Simulation summary

trimethylsiloxy-functionalized α-cristobalite SiO2(101) (2.4 OSiMe3 and 2.4 OH per nm²) with adsorbed SiI4, associative (non-dissociative) adsorption at 0.61 nm⁻² by r2SCAN+rVV10 (remark: distant slab atoms move, so it may depend on the cell's size; one of several forms of this termination) → minimum nonbonded I(ads)···H(surf) distance 3.00 Å, largest adsorption-induced change in I-Si bond length 0.008 Å